First-principles data

Fe7Ni3 (space group C2/m, no. 12), (20-1) surface plane
functional: r²SCAN
work function Φ: 4.41 eV

Zr3NiO (space group Cmcm, no. 63), (001) surface plane, ISPIN = 1
functional: PBEsol
work function Φ: 3.22 eV

Zr3S4 (space group Cmmm), (201) surface
functional: r²SCAN
work function Φ: 3.58 eV

FeNiPt6 (space group P4/mmm, no. 123), (113) surface plane
functional: r²SCAN
work function Φ: 5.03 eV